PBEsol gives Na2Be2PAs [P-6m2] an electron effective mass of 0.52 m0.

optB88-vdW predicts that PdRb2AsP [P21/m] (remark: doubtful) has an electron effective mass of 0.57 m0.

PBEsol gives HfIn2ZnO6 [R3] an electron effective mass of 0.27 m0.

PBEsol gives AlGaB2As3P [Pm] (remark: doubtful) an electron effective mass of 0.35 m0.

HLE17 predicts that ZnYPS [R-3m] (remark: doubtful) has an electron effective mass of 0.24 m0.

PBEsol predicts that Hg3Pb2Te5 [I-4m2] (remark: doubtful: the gap is so narrow that the bands may be inverted) has an electron effective mass of 0.46 m0.

LDA gives Mg4Cd2TeSe5 [P1] an electron effective mass of 0.15 m0.

TASK gives PTaO4 [Cm] (remark: doubtful) an electron effective mass of 0.74 m0.

PBEsol predicts that ZrAuAsO5 [C2/c] has an electron effective mass of 0.73 m0.

vdW-DF-C09 gives NaBaBi [F-43m] an electron effective mass of 0.15 m0.

LDA predicts that InB5P6 [R3] has an electron effective mass of 0.33 m0.

rMS-RPBEl gives TiAg2K2Se4 [C222] (remark: doubtful) an electron effective mass of 1.08 m0.